First-principles data

Task: estimate the r²SCAN+rVV10 result for H-covered TiN(100) at a coverage of 11.2 H atoms/nm², starting from the clean surface (0.71 nm² cell) (remark: a rebuilt layer, which a real surface needn't reach).
Answer: ⟨q_Bader⟩ before modification, lifted surface N bonded to 3 added H -1.78 e, average Bader charge after modification on lifted surface N bonded to 3 added H -1.17 e, N–Ti bond length before modification, averaged over the intact back bonds of raised surface N bonded to 3 added H 2.119 Å and mean d(N–Ti) of intact back bonds after modification (lifted surface N bearing 3 added H) 2.252 Å

Task: estimate the LAK on r²SCAN geometries result for an In atom (neighbours O at 2.07, 2.12, 2.18 and 2.19 Å; H at 1.78 Å; nearest metal Zn at 3.20 Å; 1.78 Å from the defect) at interstitial H (charge -1; as H on metal; nearest metals In at 1.8 Å, Zn at 1.8 Å, Ga at 2.8 Å, In at 2.9 Å and Zn at 3.0 Å) in amorphous indium gallium zinc oxide with an atomic ratio of In:Ga:Zn = 4:2:3 (remark: such values missed their lab check, which had only other elements; a learned potential made the glass; usually not the lowest form at this charge; the sign means little, as η is near 1).
Answer: ¹¹⁵In quadrupolar coupling constant C_Q -215 MHz and electric field gradient asymmetry parameter 0.94

Task: estimate the HSE06 result for an Au–C defect pair (AuSi–CSi) in Si (charge -1, spin 1, about C3v symmetry, nucleus: Si with 3 Si at 2.35 Å and 1 Au at 2.47 Å, 2.47 Å from the atom with the most spin, mean of 3 alike).
Answer: spin density integrated over the atom's Voronoi cell 0.263 electrons, atomic s spin population ρs (PAW sphere) 0.022 electrons, spin-up minus spin-down p occupation in the atom's PAW sphere 0.091 electrons and d-orbital spin population in the atom's PAW sphere 0.003 electrons

Task: estimate the binary-encounter-Bethe (BEB) theory on Hartree-Fock orbitals with an ωB97M-V threshold result for gaseous Zn(SiH3) (name: (silyl)zinc) (remark: not checked against measurements).
Answer: electron collisional ionisation rate coefficient in a Maxwellian plasma with kT_e = 2 eV 8.7e-16 m³/s, electron collisional ionisation rate coefficient in a Maxwellian plasma with kT_e = 3 eV 4.4e-15 m³/s, electron collisional ionisation rate coefficient in a Maxwellian plasma with kT_e = 5 eV 2e-14 m³/s and electron collisional ionisation rate coefficient in a Maxwellian plasma with kT_e = 10 eV 7.7e-14 m³/s

Task: estimate the RPBE ΔSCF on r²SCAN+rVV10 geometries result for a surface Mo atom (bonded to 10 Mo, and to C and Si of the adsorbate; 0.2 Å above the adsorbate-free surface's top heavy atom) beside reacted SiMe2(NMe2)2 (split into C5H15N2Si (on Mo) and CH3 (on Mo)) on bare Mo(110) surface (coverage 0.89 per nm²) (remark: its lab check passed, but had no case like this; other products may be lower).
Answer: Mo 3d5/2 binding energy (referenced to the Fermi level, calibrated to one measured line) 227.76 eV and Mo 3d5/2 BE shift from the substrate signal -0.13 eV

Q: What does r²SCAN ΔSCF on r²SCAN+rVV10 geometries give for a C atom (in C2H6Si; bonded to 3 H and Si; one of 2 alike) of reacted SiMe3Cl (split into C2H6Si (on Rh), CH3 (on Rh) and Cl (on Rh)) on bare Rh(111) (coverage 1.01 per nm²) (remark: not checked against measurements; other products may be lower)?
A: The C 1s core-level shift relative to C bonded to 3 H and Si in gas-phase SiMe3Cl (adsorbate-free surface's work function added) is -1.49 eV, the initial-state part of the C 1s shift (relative to C bonded to 3 H and Si in gaseous SiMe3Cl, after adding the adsorbate-free surface's work function) is 0.78 eV and the final-state (screening) part of the C 1s shift (relative to C bonded to 3 H and Si in gaseous SiMe3Cl, after adding the adsorbate-free surface's work function) is -2.27 eV.

Task: estimate the r²SCAN result for the recoil ejection of O from the surface of fluorinated α-Al2O3(0001), with 15.3 bridging F per nm² (kick along the outward normal to the O atom, which has 4 O-Al bonds to the surface and lies 2.07 Å below the highest atom, 1.37 nm² cell at 0 K) (remark: not checked against measurements).
Answer: energy cost of removing a neutral oxygen atom with all atomic positions fixed 10.41 eV

Task: estimate the r²SCAN+rVV10 result for a surface O atom (bonded to Si; accepting an H bond from N, accepting an H bond from O; 0.1 Å below the adsorbate-free surface's top heavy atom) beside reacted NEt3 (turned into C6H16N (with H from the slab, with no bond to the surface)) on amorphous SiO2 with 4.1 OH per nm² (coverage 0.69 per nm²) (remark: one small patch, and a learned potential made the glass; the surface is metastable, as it has a lower form; other products may be lower).
Answer: oxygen–silicon bond length 1.57 Å, H-to-acceptor distance in the hydrogen bond received from oxygen 1.46 Å and H-to-acceptor distance in the hydrogen bond received from nitrogen 1.58 Å

Q: What does PBE0-D3(BJ)/SMD//B3LYP-D4 give for the Si(NH₂)₂F-NHSiH₃ + HCl reaction in water (Si–N bond breaking, silicon nitride cluster model) (3 further explicit waters, etchant at 1 mol/L, its parts already together, associative path) (remark: this method missed its lab check; the change with temperature is unreliable; probably overstates the barrier, as another protonated group would leave first; ωB97M-V's Si-N barriers are far below those from measured etch rates)?
A: The log₁₀(k_TST/s⁻¹) per bond (80 °C, [preassociated etchant] = 1 M) is -3.8.

Task: estimate the HSE06 result for V_O near the a-SiO₂/a-InGaZnO₄ interface, model 2 (0.5 Å into the amorphous InGaZnO4 from interface 1, at a site bonded to 1 In + 1 Si + 1 Zn) (remark: one site in one model; one charge is only metastable; the glass itself may hold the carrier; includes a wider rearrangement of the stack; not converged with the cell's size; a lower structure may be missing; this method missed its lab check).
Answer: E(+2/+1) − EV, with EV of amorphous InGaZnO₄ 3.08 eV, depth of the (+2/+1) defect level below the conduction band edge of amorphous InGaZnO₄ -0.46 eV, E(+2/+1) − EV, with EV of amorphous SiO₂ 4.55 eV, depth of the (+2/+1) defect level below the conduction band edge of amorphous SiO₂ 2.92 eV, E(+2/0) − EV, with EV of amorphous InGaZnO₄ 2.80 eV and depth of the (+2/0) defect level below the conduction band edge of amorphous InGaZnO₄ -0.17 eV

Q: What does transition-state theory on CCSD(T)//PBE0-D3(BJ) give for the gas-phase reaction Zr(NEt2)(OMe)3 → Zr(NHEt)(OMe)3 + C2H4 (remark: not checked against measurements)?
A: The log10 of the high-pressure-limit rate constant in s⁻¹ at 200 °C is -17.1, the log10 of the high-pressure-limit rate constant in s⁻¹ at 300 °C is -11.8 and the log10 of the high-pressure-limit rate constant in s⁻¹ at 400 °C is -8.0.

Task: estimate the HSE06-D3(BJ)//r²SCAN+rVV10 result for the reaction [C4H9S]* + MoCl5 → Cl* + [C4H9S]MoCl4 at a full inhibitor layer of butanethiol (bound by BuSH → C4H9S* + H*; 0.8 per nm²) on bare amorphous HfO₂ substrate (1.19 nm² cell) (remark: not checked against measurements; one patch of a glass that a learned potential made).
Answer: ETS − E(separated reactants) -1.63 eV, activation barrier relative to the adsorbed state 1.31 eV, reaction energy to the adsorbed products, relative to the separated reactants -2.27 eV and reaction energy between isolated reactants and isolated products -0.76 eV

Task: estimate the LC-ωPBE-D3(BJ)/SMD//B3LYP-D4 result for Ga(OH)₂(H₂O)–PH₂ + H2O (aqueous Ga–P cleavage, GaP cluster model) (2 further explicit waters, in pure water, hydrolysis) (remark: this method missed its lab check; the change with temperature is unreliable; the metal has fewer neighbors than in many solids, so may react far more easily than its film; the metal may hold too few waters; ωB97M-V's barriers on metals are below measured ones).
Answer: log10 k (Eyring, per bond, k in s⁻¹, 80 °C, pure water) 3.2 and log10 k (Eyring, per bond, k in s⁻¹, 160 °C, pure water) 3.2

Q: What does r²SCAN+rVV10 give for a 5-atom cobalt cluster supported on bare β-Mo₂N(001) (lowest form found, unreacted with the surface) (remark: this method missed its lab check; rests on an intact structure that is metastable against reacting with the surface; the program warned about an electronic state; the slab's magnetism may be an artefact)?
A: The E_detach (one atom to an isolated adatom) is 0.24 eV.

Task: estimate the HSE06 result for W on In's site in bixbyite In2O3 (Ia-3) (on the 24d site with 6 O neighbours at a mean 2.19 Å) (remark: a lower state may be missing; spin-orbit coupling matters here, and is left out; less sure for a partly filled d or f shell; the host's gap may be too narrow).
Answer: (3+/2+) charge transition level above the VBM 2.41 eV and (3+/2+) charge transition level below the CBM 0.19 eV

Q: What does HSE06 on r²SCAN geometries give for an O atom (bonded to 2 In and 2 Zn; 3.20 Å from the defect) at interstitial H (charge -1; as a hydroxyl; nearest metals Zn at 2.5 Å, In at 2.6 Å, Zn at 2.6 Å, In at 3.0 Å and Zn at 3.0 Å) in a-InGaZnO₄ (low density, 4.75 g/cc) (remark: such values missed their lab check; a learned potential made the glass; it may ionize in a larger cell; metals trap two of the electrons, and in HSE06 such forms are almost never as stable as charge +1)?
A: The nuclear quadrupole coupling constant C_Q of ¹⁷O is 3.04 MHz.

Q: What does optB88-vdW//rev-vdW-DF2 give for the reaction Ru(EtCp)(dmpd)* → Ru(CH3C(CH)CHC(CH2)CH3)(EtCp)* + H* on Ru(0001) precovered with 10.1 H per nm² (1.59 nm² cell, dmpd: 2,4-dimethylpentadienyl) (remark: the same calculation in rev-vdW-DF2 missed its lab check on clean surfaces' barriers; the search may have missed a lower arrangement of the layer)?
A: The energy barrier for the surface reaction from the adsorbed initial state is 0.91 eV and the ΔETS relative to the clean surface (gas-phase reference for both) is 0.42 eV.

Task: estimate the ωB97M-V//ωB97X-D3(BJ) result for the electron-induced loss of a singly charged fluorine cation from gas-phase C₂F₆ leaving neutral C₂F₅ and 2 free electrons (parent molecule: hexafluoroethane).
Answer: thermochemical onset at 0 K 22.81 eV

Task: estimate the r²SCAN result for substitutional Pd on the C site (PdC) in 3C-SiC (charge +2).
Answer: distance of the palladium atom from its nominal lattice position 0.01 Å

Task: estimate the LC-ωPBE-D3(BJ)/SMD//B3LYP-D4 with no outer waters result for the aqueous equilibrium [Co(H2O)6]²⁺ + C2H3O2⁻ ⇌ [Co(C2H3O2)(H2O)5]⁺ + H2O (ligand, in any protonation state: acetate) (remark: the same calculation in ωB97M-V/SMD missed its lab check; the method's mean absolute error on like measurements is 8.8 log units).
Answer: log K for binding at 25 °C 7.3

Task: estimate the HSE06 on r²SCAN+rVV10 geometries result for Ti on the Hf sublattice at the 180° domain boundary on (010) in polar orthorhombic HfO₂ (Pca2_1, No. 29) (with the tetragonal pattern kept and the polar layers in register, charge 0, defect at (0, 0, 0) of the non-polar parent's cell, one defect per 53 Å² of wall) (remark: not checked against measurements).
Answer: defect–wall interaction energy, with attraction counted as positive 0.372 eV and defect energy offset between the two domains, magnitude 0.000 eV

Q: What does PBEsol give for rock-salt-structured MgO with Mg-site Be substitution (1 in 16 f.u.) ((111) film clamped to the lattice of VN, space group Cm, pseudocubic axes a ≤ b ≤ c, single domain at 0 K and fixed strain) (remark: the same calculation in r2SCAN+rVV10 missed its lab check; r2SCAN+rVV10 misses the rise in permittivity seen in real (Be,Mg)O films)?
A: The mean zero-frequency dielectric permittivity ε(0) is 9.73, the static relative permittivity along the film normal is 10.5, the static dielectric tensor component εaa is 9.66, the static permittivity εb is 9.66 and the static permittivity parallel to the c axis is 9.86.

Task: estimate the ωB97M-V//ωB97X-D3(BJ) result for the gas-phase DEA channel CF₃CHFCF₃ + e⁻ → CF₃CHF + CF₃⁻ (parent molecule: 1,1,1,2,3,3,3-heptafluoropropane) (remark: not checked against measurements).
Answer: thermochemical onset at 0 K 2.17 eV

Task: estimate the harmonic transition-state theory on r²SCAN+rVV10//rev-vdW-DF2 result for the elementary step CO₂* → CO* + O* at the Al/Ni-terminated (110) surface of NiAl (remark: the same calculation in rev-vdW-DF2 missed its lab check on barriers).
Answer: log₁₀ of the forward rate constant kf (s⁻¹) at 200 °C 5.9, log₁₀ of the forward rate constant kf (s⁻¹) at 300 °C 7.2, log₁₀ of the forward rate constant kf (s⁻¹) at 400 °C 8.2, log10(k_rev/s⁻¹) at 300 °C, per site at unit coverages 0.4 and log10 of the reactive sticking coefficient at 300 °C -1.5